Simulation summary

We ran r²SCAN on a complex of H in an interstitial position and Ge on the Si site in β-Si3N4 (lowest formation energy configuration for each q) (remark: not checked against measurements) and found that its relaxation volume of the defect with charge +1, electron chemical potential at the VBM is 6.0 Å³, its trace of the relaxation volume tensor for q = +1, EF at the CBM is 8.3 Å³, its dE_f/dε_∥ ((001) biaxial strain, tension positive, charge state +1, EF = E_VBM) is -167 meV/%, its strain derivative of the defect formation energy for uniaxial stress along [100] (tensile strain positive), charge state +1, EF at the VBM, minimum over defect orientations is -58 meV/% and its formation energy change per unit tensile strain under [100] uniaxial stress, highest value over orientations, q = +1, EF at the valence band maximum is -38 meV/%.
When the etch step CH3Cl(g) → CH3 (on 1 O) + Cl (on 1 Sn) (CH3Cl breaking its C-Cl bond) on clean rutile-type SnO2(110) (1.29 nm² surface cell) is calculated with transition-state theory on rev-vdW-DF2//r2SCAN+rVV10 (remark: not checked against measurements; sensitive to the slab's thickness), the decadic logarithm of the barrier-crossing frequency per vacant site in s⁻¹ from the gas at 1 Torr and 250 °C is -1.5, the decadic logarithm of the barrier-crossing frequency per vacant site in s⁻¹ from the gas at 1 Torr and 600 °C is -0.2, the log10 of the rate constant in s⁻¹ for reaction from the adsorbed state at 25 °C is -6.3, the log10 of the rate constant in s⁻¹ for reaction from the adsorbed state at 250 °C is 1.5 and the log10 of the rate constant in s⁻¹ for reaction from the adsorbed state at 600 °C is 5.6.
We ran a collision-limit estimate on r2SCAN-D4//PBE0-D3(BJ) on the gas-phase reaction Zr(NMe2)3(NiPr2) → Zr(NMe2)3 + NiPr2 (remark: not checked against measurements) and found that its upper bound on log10(k∞/s⁻¹) at 200 °C is -17.2, its upper bound on log10(k∞/s⁻¹) at 300 °C is -10.7 and its upper bound on log10(k∞/s⁻¹) at 400 °C is -6.1.
We ran r2SCAN+rVV10//rev-vdW-DF2 on the reaction CH2C(CH2)CH2O* → CH2C(CH2)CHO* + H* on Ru(0001) (remark: not checked against measurements) and found that its ΔrE for separately adsorbed species is -0.37 eV.
When an O atom (bonded to 1 In and 2 Ga; 2.83 Å from the defect) at an O vacancy (charge 0; the missing O was bonded to 2 Ga and 1 Zn; nearest metals Zn at 1.6 Å, Ga at 1.6 Å, Ga at 1.6 Å, Ga at 3.1 Å and Ga at 3.3 Å) in amorphous oxide with a metal composition of In:Ga:Zn = 1:2:1 is calculated with r²SCAN (remark: not checked against measurements; a learned potential made the glass; with the core hole its sign may differ), the initial-state O 1s core-level binding energy shift relative to the O average in the defect-free film is 0.18 eV and the initial-state chemical shift of the O 1s XPS binding energy from the same atom's defect-free value is -0.01 eV.
We ran HSE06 on r2SCAN geometries on shear displacement of 1/3[-12-10] across the (10-10) slip plane in Si in P6_3/mmc (slip plane in the smaller of the interplanar spacings, 1.11 Å) (remark: not checked against measurements) and found that its γ_usf, relaxed parallel as well as perpendicular to the slip plane is 2156 mJ/m².
When the reaction OH(surface) + 1/2 Cl2(g) → Cl(surface) + 1/2 O2(g) + 1/2 H2(g) on rearranged form of hydroxylated hexagonal La2O3(0001), with OH, after replacing 7.5 OH per nm² by Cl (1.20 nm² cell) is calculated with HSE06//r2SCAN+rVV10 (remark: not checked against measurements; a rebuilt layer, which a real surface needn't reach), the ΔEr averaged over coverage from 0 to this value is 0.90 eV.
We ran r²SCAN on regular zinc-oxygen bond near the interface of amorphous HfO2 on amorphous InGa3Zn2O8 (0.3 Å into the amorphous HfO2 from interface 1, total charge 0, reaction: Zn-O + H2O → Zn-OH + H-O) (remark: one path at one site in one model; not checked against measurements) and found that its ΔE‡ (forward) is 1.09 eV, its activation energy of the reverse reaction is 0.74 eV and its reaction energy, ΔE is 0.35 eV.
We ran r²SCAN on an O atom (bonded to 1 In and 3 Zn; 2.57 Å from the defect) at interstitial H (charge -1; as H on metal; nearest metals Zn at 1.7 Å, Zn at 1.7 Å, Zn at 2.5 Å, Zn at 2.7 Å and Zn at 2.8 Å) in a-In-Zn-O (cation ratio In:Zn = 1:3) (remark: such values missed their lab check; a learned potential made the glass; usually not the lowest form at this charge) and found that its nuclear quadrupole coupling constant C_Q of ¹⁷O is -2.00 MHz and its quadrupole asymmetry parameter η is 0.18.
We ran rev-vdW-DF2 on layer of F adatoms on the (111) surface of Mo (surface cell area 1.2 nm²) (remark: the surface itself rearranges) and found that its work function for an areal density of 17.5 adsorbates per nm² is 7.14 eV, its average Bader charge per adsorbate at a coverage of 17.5 nm⁻² is -0.63 e, its work function for an areal density of 20.0 adsorbates per nm² is 7.18 eV and its average Bader charge per adsorbate at a coverage of 20.0 nm⁻² is -0.62 e.
When HfOsGe in P-62m (r2SCAN-optimized geometry) is calculated with HSE06 + Boltzmann transport with a constant mean free path (remark: the same calculation in r2SCAN missed its lab check; a component's sign depends on the scattering that is assumed; so anisotropic that a polycrystal's value can lie far from the mean), the 295 K ordinary Hall coeff. (low field, B along a, − for electrons, + for holes) is -1.54 ×10⁻¹⁰ m³/C, the RH (ordinary, B → 0, B ∥ c, T = 295 K, negative if electron-like) is -26.5 ×10⁻¹⁰ m³/C and the ordinary Hall coefficient R0 in the weak-field limit at 295 K, averaged over directions (negative for electron-like carriers) is -9.86 ×10⁻¹⁰ m³/C.
When an O atom (bonded to 2 In, 1 Ga and 1 Zn; 3.43 Å from the defect) at an O vacancy holding one H (charge +1; as H on metal; the missing O was bonded to 1 In, 1 Ga and 1 Zn; nearest metals Zn at 2.0 Å, Ga at 2.0 Å, In at 2.5 Å, Ga at 2.7 Å and Ga at 3.1 Å) in amorphous-phase InGaZnO4 is calculated with HSE06 on r2SCAN geometries (remark: such values missed their lab check; a learned potential made the glass; the sign means little, as η is near 1), the nuclear quadrupole coupling constant C_Q of ¹⁷O is 0.66 MHz.
When an O atom (bonded to 1 Ga and 3 Zn; 3.11 Å from the defect) at an O vacancy holding one H (charge +1; as H on metal; the missing O was bonded to 1 In, 1 Ga and 1 Zn; nearest metals In at 1.8 Å, Zn at 2.5 Å, Ga at 2.6 Å, In at 3.2 Å and Zn at 3.4 Å) in amorphous In-Ga-Zn oxide (In:Ga:Zn = 1:1:4) is calculated with LAK on r2SCAN geometries (remark: such values missed their lab check; a learned potential made the glass), the nuclear quadrupole coupling constant C_Q of ¹⁷O is -2.22 MHz.
When single Na adatom on a free-standing pristine 1T-ZrS2 monolayer (relaxed adsorption geometry) is calculated with r2SCAN+rVV10 (remark: this method missed its lab check), the perpendicular distance from the mid-plane of the sheet is 3.24 Å.
We ran DLPNO-CCSD(T)/CBS//B3LYP-D4 plus ωB97M-V/SMD solvation on the aqueous-phase reaction of Ge(OH)3(OGe(OH)3) with H2O to give two molecules of Ge(OH)4 (1 M in pure H2O, no dissociation, no explicit solvent waters) (remark: checked against only a few measurements) and found that its free energy of reaction ΔGr (T = 25 °C) is -6.5 kJ mol⁻¹.
We ran r2SCAN+rVV10 on the reaction Si-N + CH3OH → Si-OCH3 + H-N of one molecule with one Si-N bond in amorphous Si36N22C28H54 (SiCN:H, [H] = 39 at.%) (one site chosen for a low TS energy: bond length 1.75 Å, Si under attack bound to 1 H and 3 N, departing N bound to 3 Si at 113° and 122° from the bond) (remark: not checked against measurements; the glass is a bond-switching model) and found that its initial-state energy (molecule next to the bond) referenced to the free gas and the bare glass is -0.59 eV.